First-principles data

## α-TiAu, rhenium substitutional on gold, site fraction 1/16
HSE06 hybrid DFT results
remark: doubtful: the average over energy may be far from the value at the Fermi level itself, and can even change the other way
N(E) within ~0.4 eV of EF: 0.399 states/eV per atom

## Mg₃Y₃IrAgCu [P3], neutral magnesium-on-yttrium antisite, supercell of 27 atoms
DFT (PBEsol) results
N(E) within ~0.4 eV of EF: 0.696 states/eV per atom

## Mg3Pt2PdGa3 [P31m], neutral Ga vacancy, 27-atom cell
r2SCAN meta-GGA results
N(E) within ~0.4 eV of EF: 0.321 states/eV per atom

## NbTi₅O₁₂ [C2/m], neutral titanium vacancy (site 3 of 3), supercell of 36 atoms
HSE06 hybrid DFT results
N(E) within ~0.4 eV of EF: 0.242 states/eV per atom

## Mg₃Au₁₂In [P4/mmm], lithium substitutional on gold (site 4 of 5), site fraction 1/24
r²SCAN+D3(BJ)-ATM results
N(E) within ~0.4 eV of EF: 0.299 states/eV per atom

## Ti8C3N2 [C2/m]
r2SCAN meta-GGA results
N(E) within ~0.4 eV of EF: 0.463 states/eV per atom

## MgAu₇Al₂ [Fmmm], lithium substitutional on gold (11-fold site), site fraction 1/21
DFT (PBEsol) results
N(E) within ~0.4 eV of EF: 0.296 states/eV per atom

## Ba₈CuGa₂ [C2/m], potassium substitutional on barium (next to 1 Cu and 3 Ga), with 12.5% potassium
r2SCAN meta-GGA results
N(E) within ~0.4 eV of EF: 0.976 states/eV per atom

## Hf₂Zr₃CrN₆ [P3̄m1], molybdenum substitutional on hafnium, site fraction 1/6
HSE06 hybrid DFT results
N(E) within ~0.4 eV of EF: 0.211 states/eV per atom
spin polarization P close to the Fermi level: -7.72 %
max. atomic spin moment ms: 2.549 μB

## InGa₇N₇As [Pm], neutral nitrogen vacancy (site 5 of 7), supercell of 32 atoms
r²SCAN+SOC results
N(E) within ~0.4 eV of EF: 0.113 states/eV per atom

## LaNiO₃ [Imma], neutral interstitial lithium atom, supercell of 40 atoms
r2SCAN meta-GGA results
N(E) within ~0.4 eV of EF: 0.116 states/eV per atom
spin polarization P close to the Fermi level: 94.68 %
total spin moment per cell: 9 μB
max. atomic spin moment ms: 1.156 μB

## Ti₄PdZn [P4/mmm]
r²SCAN+D3(BJ) results
N(E) within ~0.4 eV of EF: 0.664 states/eV per atom